According to rev-vdW-DF2, MoSSeTe2Zr [P3m1] has a cell volume per atom of 24.0 Å³/atom. According to r2SCAN, Ag3CuNi2Sn2 [Pm] has a cell volume per atom of 15.9 Å³/atom. At the PBE level, HfNbO8Zr2 [P-4m2] shows a cell volume per atom of 11.3 Å³/atom. At the PBE level, CoInNb2S2 [Pm] shows a cell volume per atom of 16.6 Å³/atom.